First-principles data

Within LDA, a sheet of MoSe2 (+1.2% uniaxial strain in its plane, at right angles to a shortest lattice vector) is found to have a lowest optical-branch frequency at the BZ center (negative for an imaginary mode) of 169.9 cm-1. Within SevenNet-0 (machine-learned potential), Cu3TeS3Cl (space group No. 160) (+0.8% biaxial strain in the (0001) plane) is found to have a lowest optical-branch frequency at the BZ center (negative for an imaginary mode) of 40.27 cm-1. Mg3Si2GeAs6 (space group P31m) was studied in MACE-MPA-0 (machine-learned potential), where its lowest optical-branch frequency at the BZ center (negative for an imaginary mode) equals 55.29 cm-1. Within PBE, ordered Sc0.6In0.4N (space group No. 166) (+1.5% biaxial strain in the (0001) plane, other dimensions held) is found to have a lowest optical-branch frequency at the BZ center (negative for an imaginary mode) of 75.06 cm-1. Within PET-OMAD-S (machine-learned potential), rock-salt TiN (+5.4% shear strain between [110] and [001]) is found to have a lowest optical-branch frequency at the BZ center (negative for an imaginary mode) of 520.4 cm-1. Within PBE, In3Sn (space group No. 65) (+1.5% biaxial strain in the (010) plane, other dimensions held) is found to have a lowest optical-branch frequency at the BZ center (negative for an imaginary mode) of 12.19 cm-1. A sheet of WS2 (+2% biaxial strain in its plane) was studied in r²SCAN, where its lowest optical-branch frequency at the BZ center (negative for an imaginary mode) equals 291.3 cm-1. rutile SnO2 was studied in r²SCAN, where its lowest optical-branch frequency at the BZ center (negative for an imaginary mode) equals 117.8 cm-1, its average ε∞ equals 4.116 and its n∞ (orientational average) equals 2.029. In experiments on it, the electronic permittivity is 4 (rutile) and the refractive index is 1.997 (tetragonal, 293 K). HfZr3Ti2N6 (space group No. 8) was studied in PET-OMat-S (machine-learned potential), where its lowest optical-branch frequency at the BZ center (negative for an imaginary mode) equals 112.2 cm-1. Within PET-OMAD-S (machine-learned potential), La4AgAlSn2 (space group C2/m) is found to have a lowest optical-branch frequency at the BZ center (negative for an imaginary mode) of 64.45 cm-1. PtAgCu2 (space group No. 10) was studied in SevenNet-0 (machine-learned potential), where its lowest optical-branch frequency at the BZ center (negative for an imaginary mode) equals 16.05 cm-1. Within GFN1-xTB (tight binding), ordered Ge0.25Si0.75 (space group No. 31) (+1.5% biaxial strain in the (001) plane, other dimensions held) is found to have a lowest optical-branch frequency at the BZ center (negative for an imaginary mode) of 85.81 cm-1. Within MACE-MPA-0 (machine-learned potential), ordered Cd0.125Zn0.875O (space group No. 38) is found to have a lowest optical-branch frequency at the BZ center (negative for an imaginary mode) of 56.74 cm-1. Ni3O4 spinel (+2% biaxial strain in the (001) plane) was studied in PET-OMat-S (machine-learned potential), where its lowest optical-branch frequency at the BZ center (negative for an imaginary mode) equals -59.77 cm-1. Ta4Co7Ni (space group No. 12) was studied in EAM (force field), where its lowest optical-branch frequency at the BZ center (negative for an imaginary mode) equals 62.76 cm-1. Within PBEsol, a sheet of NbS2 is found to have a lowest optical-branch frequency at the BZ center (negative for an imaginary mode) of 216.3 cm-1. Within PET-OMat-S (machine-learned potential), TlBiS2 (space group No. 166) (-0.75% biaxial strain in the (0001) plane) is found to have a lowest optical-branch frequency at the BZ center (negative for an imaginary mode) of 37.43 cm-1. Within r²SCAN, NiO (space group No. 131) (+2% uniaxial strain along [100]) is found to have a lowest optical-branch frequency at the BZ center (negative for an imaginary mode) of 222.2 cm-1. ordered Si0.5Ge0.25Sn0.25 (space group No. 156) (-3% biaxial strain in the (0001) plane) was studied in PET-OMAD-S (machine-learned potential), where its lowest optical-branch frequency at the BZ center (negative for an imaginary mode) equals 51.10 cm-1. ordered PdGe0.25Si0.75 (space group No. 6) was studied in MACE-MPA-0 (machine-learned potential), where its lowest optical-branch frequency at the BZ center (negative for an imaginary mode) equals 78.57 cm-1. Fe6PtPd (space group P4/mmm) was studied in PET-OMat-S (machine-learned potential), where its lowest optical-branch frequency at the BZ center (negative for an imaginary mode) equals 87.96 cm-1. Within WC, Li2CuSb (space group No. 216) is found to have a lowest optical-branch frequency at the BZ center (negative for an imaginary mode) of 138.6 cm-1. Within PBE+D3(BJ), ordered W0.5Mo0.5O2 (space group No. 8) (at 1.5 GPa) is found to have a lowest optical-branch frequency at the BZ center (negative for an imaginary mode) of 191.3 cm-1, an average ε∞ of 9.562 and a n∞ (orientational average) of 3.092. Within PBEsol, AgCl (space group P63mc) is found to have a lowest optical-branch frequency at the BZ center (negative for an imaginary mode) of 14.36 cm-1.